Na2K3RbAs2 (P3m1), neutral Na on the K site (next to 4 As, 3 K, 3 Na and 1 Rb), 32-atom host supercell / DSH / theoretical largest eigenvalue gap in the neighborhood of the Fermi level: 1.112 eV / theoretical electronic gap between occupied and empty levels: 1.112 eV
NiSeS (R-3m), sheet, 2 layers / HSE06+D3(BJ) / theoretical energy band gap: 0.0 eV
Mo3V2Nb4(10-10) (P-3m1), 7.8 Å thick film / r2SCAN / theoretical energy band gap: 0.0 eV
InSe2 (C2/m), freestanding sheet, layer number N = 1 / HSE03 / theoretical energy band gap: 1.2 eV
CuRh9Ti2 (P4/mmm), neutral Cu monovacancy, 48-atom host supercell / r2SCAN / average outward relaxation of the first-neighbor shell around the defect: -0.027 Å / maximum host-atom displacement: 0.038 Å
Sr3PtSn3 (P-1), Ge substituting for Sn (next to 1 Pt and 1 Sn), 1 in 12 / r2SCAN / a: 4.803 Å / b: 6.361 Å / c: 15.03 Å / ⟨dNN⟩ (dopant site, 2-fold coordination): 2.723 Å / ΔV/V (per-atom volumes): -1.250 %
FeC6N6H8O2 (C2/m), S substitutional on N (next to 2 C), 1 out of 12 / HSE06 (remark: doubtful) / theoretical largest eigenvalue gap in the neighborhood of the Fermi level: 1.588 eV
chalcopyrite magnesium silicon diphosphide, Na substitutional on Mg, 1 out of 16 / HSE06 (remark: doubtful) / total magnetization of the cell: 1 μB